When the gas-phase dissociative electron attachment e⁻ + AlF3(NCMe) → AlF2(NCMe)⁻ (as loosely held pieces) + F (NCMe: acetonitrile) is calculated with PBE0-D3(BJ)//ωB97X-D3(BJ) (remark: not checked against measurements), the 0 K thermochemical limit for the reaction is 5.26 eV. We ran ωB97M-V//ωB97X-D3(BJ) on the gas-phase dissociative electron attachment e⁻ + GaMe(nPr) → GaMe + nPr⁻ (remark: not checked against measurements) and found that its 0 K thermochemical limit for the reaction is 1.25 eV. When O⁺ fragment ion production via e⁻ + SOF2 → SF2 + O⁺ + 2e⁻ in the gas phase is calculated with PBE0-D3(BJ)//ωB97X-D3(BJ) (remark: not checked against measurements), the 0 K thermochemical limit for the reaction is 19.35 eV. When F⁺ fragment ion production via e⁻ + SeOF2 → SeOF + F⁺ + 2e⁻ in the gas phase is calculated with B2GP-PLYP-D3(BJ)//ωB97X-D3(BJ) (remark: not checked against measurements), the 0 K thermochemical limit for the reaction is 21.03 eV.